Calculated properties

Calculations on a Si_3≡Si• centre near the interface of SiO₂ on Si₀.₇₅Ge₀.₂₅(001) strained to Si (0.8 Å into the Si0.75Ge0.25 from interface 2, Fermi level at the VBM of Si0.75Ge0.25, against H2 molecules) with HSE06 (remark: one site in one model; not checked against measurements) yield an E^f (q = +1), H-passivated site as reference of 1.40 eV, an E^f (q = 0), H-passivated site as reference of 1.09 eV and an E^f (q = -1), H-passivated site as reference of 1.77 eV.
Calculations on a Si dangling bond (backed by three O) near the interface of SiO2 on Si(001) under 1.5% biaxial tension (3.6 Å into the a-SiO₂ layer from interface 2, E_F at E_V(Si), reference: H₂ molecules) with r2SCAN (remark: one site in one model; a lower electronic state wasn't relaxed; not checked against measurements) yield an E^f (q = -1), H-passivated site as reference of 3.15 eV.
Calculations on a near-interface C dangling bond backed by three Si, SiO₂ on 4H-SiC(11̄00) (1.4 Å into the 4H-SiC from interface 2, Fermi level at the VBM of 4H-SiC, against H2 molecules) with r2SCAN (remark: one site in one model; not checked against measurements) yield an E^f (q = 0), H-passivated site as reference of 2.04 eV and an E^f (q = -1), H-passivated site as reference of 3.36 eV.
Calculations on three-coordinated Si defect (2 × Si, 1 × O neighbors) near the interface of Si(001) with a SiO₂/Al₂O₃ stack, SiO₂ next to the Si (0.5 Å into the Si from interface 4, the lower (001) face of Si against SiO2, Fermi level at the VBM of Si, against H2 molecules) with HISS (remark: one site in one model; not checked against measurements) yield an E^f (q = +1), H-passivated site as reference of 0.80 eV, an E^f (q = 0), H-passivated site as reference of 1.35 eV and an E^f (q = -1), H-passivated site as reference of 3.02 eV.
Calculations on a near-interface Si dangling bond with two Si neighbours and one O neighbour in Al:HfO₂/SiO₂/Si(001) (0.6 Å into the Si from interface 1, the upper (001) face of Si against SiO2, Fermi level at the VBM of Si, against H2 molecules) with HSE06 (remark: one site in one model; not checked against measurements) yield an E^f (q = +1), H-passivated site as reference of 1.07 eV, an E^f (q = 0), H-passivated site as reference of 1.38 eV and an E^f (q = -1), H-passivated site as reference of 2.58 eV.
With HISS, we obtain for an N dangling bond (backed by three Ga) near the interface of HfO₂ on GaN(0001) (in GaN, 1.3 Å from interface 2 (HfO₂ on N-face GaN(0001̄)), E_F at the GaN VBM, referenced to molecular H₂) (remark: one site in one model; the defect moves or rebonds away from this site; not checked against measurements) an E^f (q = +1), H-passivated site as reference of 0.74 eV.
With HISS, we obtain for a threefold-coordinated Si atom (Si_3≡Si•) near the interface of Hf₀.₅Zr₀.₅O₂/SiO₂ on Si(001) (0.6 Å into the Si from interface 1, the upper (001) face of Si against SiO2, Fermi level at the VBM of Si, against H2 molecules) (remark: one site in one model; not checked against measurements) an E^f (q = +1), H-passivated site as reference of 1.18 eV, an E^f (q = 0), H-passivated site as reference of 1.24 eV and an E^f (q = -1), H-passivated site as reference of 2.40 eV.
With r2SCAN, we obtain for a germanium dangling bond back-bonded to three germanium atoms near the interface of GeO₂ with Ge(001) (Fermi level at the VBM of Ge, H₂ molecules as reference, 0.8 Å into Ge from interface 1) (remark: one site in one model; not checked against measurements) an E^f (q = 0), H-passivated site as reference of 0.71 eV and an E^f (q = -1), H-passivated site as reference of 0.57 eV.
With r2SCAN, we obtain for a Si dangling bond (backed by two N and one O) near the interface of Si2N2O on Si(001) (3.4 Å into the amorphous Si2N2O from interface 2, Fermi level at the VBM of Si, against H2 molecules) (remark: one site in one model; not checked against measurements) an E^f (q = +1), H-passivated site as reference of 0.00 eV, an E^f (q = 0), H-passivated site as reference of 1.35 eV and an E^f (q = -1), H-passivated site as reference of 2.54 eV.
With HISS, we obtain for a silicon dangling bond back-bonded to three silicon atoms near the interface of HfO₂ with Si(001) (0.6 Å into the Si from interface 1, the upper (001) face of Si against HfO2, Fermi level at the VBM of Si, against H2 molecules) (remark: one site in one model; not checked against measurements) an E^f (q = 0), H-passivated site as reference of 1.10 eV and an E^f (q = -1), H-passivated site as reference of 2.28 eV.
Calculations on a near-interfacial N-centered dangling bond in Al₂O₃-on-Al₀.₂₅Ga₀.₇₅N(0001) (back-bond atoms: 2 Ga, 1 Al) (in Al₀.₂₅Ga₀.₇₅N, 1.3 Å from interface 2 (Al₂O₃ on N-face Al₀.₂₅Ga₀.₇₅N(0001̄)), E_F at the Al₀.₂₅Ga₀.₇₅N VBM, referenced to molecular H₂) with HSE06 (remark: one site in one model; not checked against measurements) yield an E^f (q = 0), H-passivated site as reference of 2.54 eV and an E^f (q = -1), H-passivated site as reference of 4.11 eV.
Calculations on a •N=Si2 center near the interface of Si₃N₄ on Si(001) (Fermi level at the VBM of Si, H₂ molecules as reference, 0.7 Å into Si from interface 1) with HISS (remark: one site in one model; not checked against measurements) yield an E^f (q = +1), H-passivated site as reference of 1.96 eV and an E^f (q = -1), H-passivated site as reference of 2.28 eV.
With r2SCAN, we obtain for an unsaturated bond on three-coordinate Si (nearest neighbors Ge, O and Si) near the boundary between SiO₂ and the (001) face of Si₀.₅Ge₀.₅ strained to the lattice parameter of Si (0.7 Å into the Si0.5Ge0.5 from interface 2, Fermi level at the VBM of Si0.5Ge0.5, against H2 molecules) (remark: one site in one model; not checked against measurements) an E^f (q = +1), H-passivated site as reference of 1.14 eV, an E^f (q = 0), H-passivated site as reference of 1.01 eV and an E^f (q = -1), H-passivated site as reference of 1.65 eV.
Calculations on a germanium dangling bond back-bonded to three germanium atoms near the interface of HfO₂ with Ge(001) (0.4 Å into the Ge from interface 1, the upper (001) face of Ge against HfO2, Fermi level at the VBM of Ge, against H2 molecules) with r2SCAN (remark: one site in one model; a nearby site is lower; a lower state of another sort isn't counted; not checked against measurements) yield an E^f (q = +1), H-passivated site as reference of 1.02 eV.
Calculations on a Si dangling bond (backed by three Si) near the interface of Al2O3 on Si(001) (0.6 Å into the Si from interface 2, the lower (001) face of Si against Al2O3, Fermi level at the VBM of Si, against H2 molecules) with HSE06 (remark: one site in one model; not checked against measurements) yield an E^f (q = +1), H-passivated site as reference of 1.19 eV, an E^f (q = 0), H-passivated site as reference of 1.21 eV and an E^f (q = -1), H-passivated site as reference of 1.97 eV.
Calculations on an N dangling bond (backed by three Ga) near the interface of SiO₂ on GaN(11̄00) (1.0 Å into the GaN from interface 1, Fermi level at the VBM of GaN, against H2 molecules) with HSE06 (remark: one site in one model; not checked against measurements) yield an E^f (q = 0), H-passivated site as reference of 2.71 eV and an E^f (q = -1), H-passivated site as reference of 4.13 eV.
With HSE06, we obtain for an N dangling bond (backed by three Ga) near the interface of Al2SiO5 on GaN(0001) (1.2 Å into the GaN from interface 2, the N face, (000-1), of GaN against Al2SiO5, Fermi level at the VBM of GaN, against H2 molecules) (remark: one site in one model; not checked against measurements) an E^f (q = 0), H-passivated site as reference of 2.60 eV and an E^f (q = -1), H-passivated site as reference of 3.97 eV.
With HISS, we obtain for a Ge dangling bond with mixed back-bonding (two Si, one Ge) near SiO₂-covered relaxed Si₀.₂₅Ge₀.₇₅(001) (1.4 Å into the Si0.25Ge0.75 from interface 1, Fermi level at the VBM of Si0.25Ge0.75, against H2 molecules) (remark: one site in one model; not checked against measurements) an E^f (q = +1), H-passivated site as reference of 0.84 eV, an E^f (q = 0), H-passivated site as reference of 0.89 eV and an E^f (q = -1), H-passivated site as reference of 1.67 eV.
With HSE06+D3(BJ), we obtain for an undercoordinated O with one Si neighbor near the interface of amorphous SiO₂ on monolayer MoS₂ (1.5 Å into the amorphous SiO2 from interface 1, Fermi level at the VBM of monolayer MoS2, against H2 molecules) (remark: one site in one model; not checked against measurements) an E^f (q = -1), H-passivated site as reference of 3.21 eV.
With HISS, we obtain for an N(Si)2 dangling-bond defect near the interfaces of Si₃N₄ with the polar faces of Al₀.₂₅Ga₀.₇₅N (3.3 Å into the amorphous Si3N4 from interface 1, the metal face, (0001), of Al0.25Ga0.75N against Si3N4, Fermi level at the VBM of Al0.25Ga0.75N, against H2 molecules) (remark: one site in one model; not checked against measurements) an E^f (q = +1), H-passivated site as reference of 2.11 eV and an E^f (q = 0), H-passivated site as reference of 2.60 eV.